1. As4Ga3In2P (space group Cm), neutral v_Ga center (site 1 of 3), 30-atom host supercell: DFT-PBEsol mean outward displacement of first-shell atoms from the defect site -0.241 angstrom, max. displacement of host atoms 0.307 angstrom
2. Ba2O6SnTi (space group Amm2), neutral v_Ba center, 30-atom host supercell: DFT-PBEsol mean outward displacement of first-shell atoms from the defect site 0.068 angstrom, max. displacement of host atoms 0.119 angstrom
3. ordered Cs0.75Rb0.25F (space group Pm-3m), neutral v_F center (next to 4 Cs and 2 Rb), 32-atom host supercell: DFT-r2SCAN mean outward displacement of first-shell atoms from the defect site 0.113 angstrom, max. displacement of host atoms 0.173 angstrom
4. Cu3InO2 (space group R-3m), neutral v_Cu center, 24-atom host supercell: DFT-PBE mean outward displacement of first-shell atoms from the defect site 0.132 angstrom, max. displacement of host atoms 0.322 angstrom
5. ordered Al0.75In0.25 (space group I4/mmm), neutral v_Al center (site 1 of 2), 36-atom host supercell: DFT-PBEsol mean outward displacement of first-shell atoms from the defect site -0.028 angstrom, max. displacement of host atoms 0.223 angstrom
6. Al3AsGa2P4 (space group Cm), neutral Ga_P center (site 3 of 4), 30-atom host supercell: DFT-PBEsol mean outward displacement of first-shell atoms from the defect site 0.087 angstrom, max. displacement of host atoms 0.118 angstrom
7. Sc2InGaO6 (space group P-3m1), neutral O vacancy (next to 3 Ga and 1 Sc), 30-atom cell: DFT-PBE mean outward displacement of first-shell atoms from the defect site 0.296 angstrom, max. displacement of host atoms 0.774 angstrom
8. Al3Cu (space group P4/mmm), neutral Al_Cu center, 32-atom host supercell: DFT-PBE mean outward displacement of first-shell atoms from the defect site 0.043 angstrom, max. displacement of host atoms 0.101 angstrom
9. CdHgS4Zn2 (space group P3m1), neutral v_Zn center (site 2 of 2), 32-atom host supercell: DFT-PBEsol mean outward displacement of first-shell atoms from the defect site -0.034 angstrom, max. displacement of host atoms 0.254 angstrom
10. GaAlN2 (space group P3m1), neutral Al vacancy, 36-atom cell: DFT-PBE mean outward displacement of first-shell atoms from the defect site 0.247 angstrom, max. displacement of host atoms 0.256 angstrom
11. ordered MoSe1.5Te0.5 (space group P3m1), neutral v_Te center, 24-atom host supercell: PBE+D3(BJ) mean outward displacement of first-shell atoms from the defect site -0.077 angstrom, max. displacement of host atoms 0.101 angstrom
12. α-SnO (space group P4/nmm), neutral Sn vacancy, under +0.5% of biaxial strain in the (001) plane, 32-atom cell: PBE+D3(BJ) mean outward displacement of first-shell atoms from the defect site 0.193 angstrom, max. displacement of host atoms 0.194 angstrom
13. InGaN2 (space group P3m1), neutral Ga vacancy, 36-atom cell: DFT-PBE mean outward displacement of first-shell atoms from the defect site 0.357 angstrom, max. displacement of host atoms 0.371 angstrom
14. spinel CdIn2O4, neutral v_O center, 28-atom host supercell: DFT-PBE mean outward displacement of first-shell atoms from the defect site -0.070 angstrom, max. displacement of host atoms 0.326 angstrom
15. CuRh2Se4 (space group I41/amd), neutral Rh_Se center, 28-atom host supercell: DFT-PBEsol mean outward displacement of first-shell atoms from the defect site 0.055 angstrom, max. displacement of host atoms 0.116 angstrom
16. Al2GaInN4 (space group Cm), neutral Al_Ga center, 32-atom host supercell: DFT-PBEsol mean outward displacement of first-shell atoms from the defect site -0.044 angstrom, max. displacement of host atoms 0.055 angstrom
17. C3Hf4N (space group Pm-3m), neutral v_Hf center (next to 4 C and 2 N), 32-atom host supercell: DFT-r2SCAN mean outward displacement of first-shell atoms from the defect site 0.108 angstrom, max. displacement of host atoms 0.129 angstrom
18. ilmenite-type NiO3Ti, neutral v_Ni center, 40-atom host supercell: DFT-PBE mean outward displacement of first-shell atoms from the defect site 0.123 angstrom, max. displacement of host atoms 0.173 angstrom
19. cassiterite (O2Sn), neutral v_Sn center, 24-atom host supercell: DFT-PBEsol mean outward displacement of first-shell atoms from the defect site 0.088 angstrom, max. displacement of host atoms 0.101 angstrom
20. PdPtTe4 (space group P21/c), neutral v_Te center (next to 2 Pd, 1 Pt and 1 Te), 24-atom host supercell: DFT-r2SCAN mean outward displacement of first-shell atoms from the defect site 0.037 angstrom, max. displacement of host atoms 0.193 angstrom
21. rutile GeO2, neutral v_O center, 24-atom host supercell: DFT-PBEsol mean outward displacement of first-shell atoms from the defect site -0.052 angstrom, max. displacement of host atoms 0.107 angstrom
22. C5Hf2Ta3 (space group C2/m), neutral v_C center (next to 3 Hf and 3 Ta), 30-atom host supercell: DFT-PBEsol mean outward displacement of first-shell atoms from the defect site 0.078 angstrom, max. displacement of host atoms 0.101 angstrom
23. Hf5N6Zr (space group P31m), neutral v_Hf center (site 2 of 2), 36-atom host supercell: DFT-PBE mean outward displacement of first-shell atoms from the defect site 0.105 angstrom, max. displacement of host atoms 0.108 angstrom
24. Mg2O6SiTi (space group R3), neutral v_Mg center (site 2 of 2), 40-atom host supercell: DFT-r2SCAN mean outward displacement of first-shell atoms from the defect site 0.096 angstrom, max. displacement of host atoms 0.154 angstrom
25. wurtzite AlN (space group P63mc), neutral N vacancy, 48-atom cell: DFT-PBEsol mean outward displacement of first-shell atoms from the defect site -0.019 angstrom, max. displacement of host atoms 0.083 angstrom
26. CdLi2Mn3O8 (space group R-3m), neutral v_Li center, 28-atom host supercell: DFT-PBE mean outward displacement of first-shell atoms from the defect site 0.024 angstrom, max. displacement of host atoms 1.441 angstrom
27. HfN3Ti2 (space group P-3m1), neutral v_Hf center, 24-atom host supercell: DFT-r2SCAN mean outward displacement of first-shell atoms from the defect site 0.081 angstrom, max. displacement of host atoms 0.108 angstrom
28. HfO8Si3 (space group C2/m), neutral v_O center (site 3 of 3), 24-atom host supercell: DFT-PBEsol mean outward displacement of first-shell atoms from the defect site -0.204 angstrom, max. displacement of host atoms 0.581 angstrom
29. ordered Cd0.25Zn0.75O (space group P3m1), neutral v_Cd center, 32-atom host supercell: DFT-PBE mean outward displacement of first-shell atoms from the defect site 0.072 angstrom, max. displacement of host atoms 0.222 angstrom
30. ordered In0.5Al0.5N (space group I-42d), neutral Al_In center, 32-atom host supercell: DFT-PBEsol mean outward displacement of first-shell atoms from the defect site -0.191 angstrom, max. displacement of host atoms 0.193 angstrom
31. Ge3N4 (space group I-43d), neutral v_N center, 28-atom host supercell: DFT-PBEsol mean outward displacement of first-shell atoms from the defect site -0.093 angstrom, max. displacement of host atoms 0.126 angstrom
32. rock-salt MgO, neutral v_Mg center, 32-atom host supercell: DFT-PBE mean outward displacement of first-shell atoms from the defect site 0.102 angstrom, max. displacement of host atoms 0.102 angstrom